crystal	symmetry	system	method	remark	result
Na2 O11 Sb4	No. 167	-	HSE06	-	computed minimum direct band gap 2.94 eV; crystallographic density Dx 5.91 g/cm³; decomposition energy (negative if stable) 27 meV/atom
Li3 N4 Ni4 Sr3	No. 71	-	r2SCAN	-	formation enthalpy -0.6 eV/atom
Sc2GeS	R-3m	-	Boltzmann equation in r²SCAN	without scattering by electrons; metallic, and in good metals electrons carry most of the heat; the lattice part leaves out scattering by electrons, so may be too high	Wiedemann–Franz estimate of the electron thermal conductivity in r2SCAN at room temperature 28.00 W/m-K; ratio of the largest to the smallest principal lattice thermal conductivity at room temperature calculated with r2SCAN 1.02; lowest directional κL at room temperature (r2SCAN) 13.51 W/m-K; directionally averaged lattice thermal conductivity κL at room temperature from the r2SCAN phonon BTE 13.69 W/m-K
Sc2Hf3Ge4	P21/c	(11-3) surface	r2SCAN	-	WF 3.8 eV
Be1 S2 Zn1	No. 160	(112̄0) surface	r2SCAN	-	surface energy per unit area 0.5 J m-2
Ge4 Ni4 Sc3	No. 71	-	r2SCAN	-	crystallographic density Dx 6.67 g/cm³; decomposition energy (negative if stable) -22 meV/atom; crystal binding energy relative to isolated atoms 4.96 eV/atom; D(EF) 0.46 per eV per atom
BiSeCl	Pnma	-	HSE06	-	computed VBM–CBM gap 2.5 eV
CZSiS	No. 31	-	r2SCAN	-	maximum electromechanical coupling coefficient k_t² 0.3 %; largest d33 over all crystal orientations 1.8 pC/N; piezoelectric coefficient e33 along the direction of its maximum 0.21 C m⁻²; largest thin-film transverse piezoelectric coefficient e31,f 0.19 C m⁻²; maximum longitudinal piezoelectric voltage coefficient 21.8 mV m/N; maximum piezoelectric energy-harvesting FOM (e31,f)²/(ε_0ε_r) 0.4 GPa
Mg1 O3 Sn2	No. 63	-	r2SCAN	-	G 20 GPa; elastic modulus 51 GPa
Cl1 S1 Sc1	No. 59	-	r²SCAN+rVV10	-	mean atomic volume 23 Å^3/atom
AuSbTe	C2/c	(111) surface	r²SCAN+rVV10	-	surface energy per unit area 0.5 J m-2
Cu2ZnSiTe2S2	Fmm2	-	HSE06	-	formation enthalpy -0.4 eV/atom